According to PET-MAD-S 1.6 (machine-learned potential), CuAg₃V₄O₁₂ (space group Immm) (remark: doubtful: the cell and its end members may not have kept one structure) has a formation energy referenced to the Im3̄ phases of CuVO₃ and AgVO₃ of -4.850 meV per atom.
According to r2SCAN, CuAgV₂O₆ (space group Immm) (remark: doubtful: the cell and its end members may not have kept one structure) has a formation energy referenced to the Im3̄ phases of CuVO₃ and AgVO₃ of -12.02 meV per atom.